{"formula": "bare Ru(0001)", "case": "reaction Ru(tmm)(CO)3 → C7H5O3Ru* + H* (by C-H scission; Ru(tmm)(CO)3 = tricarbonyl(trimethylenemethane)ruthenium) at a full inhibitor layer of FC6H4NH2 (bound by FC6H4NH2 → C6H5NF* + ½ H2; 2.5 per nm²), 1.57 nm² cell", "xc": "r2SCAN+rVV10", "q_B(reacting Ru, TS) from Bader charge analysis [e]": 0.11, "q_B(reacting C, TS) from Bader charge analysis [e]": -0.43, "q_B(reacting H, TS) from Bader charge analysis [e]": -0.03}